Within HSE, Fe on Ga's site next to a vacancy of Ga in wurtzite GaN (space group P63mc) (charge -3, spin 5/2, about C1 symmetry, nucleus: Ga with 4 N at 1.86 to 1.98 Å, 3.13 Å from the atom with the most spin) (remark: the isotropic part lacks core polarization) is found to have an isotropic ⁶⁹Ga hyperfine coupling a of 17.7 MHz and an axial ⁶⁹Ga hyperfine coupling b (A∥ = a + 2b) of 1.62 MHz.
Within HSE, interstitial O in InGaZnO4 (space group P2/m) (Ga and Zn ordered in rows, charge -1, spin 1/2, about Cs symmetry, nucleus: Ga with 5 O at 1.90 to 1.94 Å, 1.92 Å from the atom with the most spin) (remark: this charge is never the stable one; the state is in doubt; the isotropic part lacks core polarization) is found to have an isotropic ⁶⁹Ga hyperfine coupling a of -49.2 MHz and an axial ⁶⁹Ga hyperfine coupling b (A∥ = a + 2b) of 1.30 MHz.
Within r2SCAN on HSE06 geometries, a vacancy on the As sublattice neighboring H at an interstitial site in zinc-blende GaAs (charge -1, spin 1/2, about C1 symmetry, nucleus: Ga with 4 As at 2.45 to 2.46 Å, 4.13 Å from the atom with the most spin) (remark: this charge is never the stable one; the isotropic part lacks core polarization; in a test radical the isotropic part was over 25% off the all-electron value) is found to have an isotropic ⁶⁹Ga hyperfine coupling a of 139 MHz and an axial ⁶⁹Ga hyperfine coupling b (A∥ = a + 2b) of 7.02 MHz.
Within DD-PBE0 on HSE06 geometries, C at an interstitial site in monoclinic Ga$_{2}$O$_{3}$ (charge +3, spin 1/2, about Cs symmetry, nucleus: Ga with 6 O at 1.91 to 2.11 Å, 4.84 Å from the atom with the most spin, mean of 2 alike) (remark: this charge is never the stable one; the isotropic part lacks core polarization) is found to have an isotropic ⁶⁹Ga hyperfine coupling a of 14.8 MHz and an axial ⁶⁹Ga hyperfine coupling b (A∥ = a + 2b) of 0.73 MHz.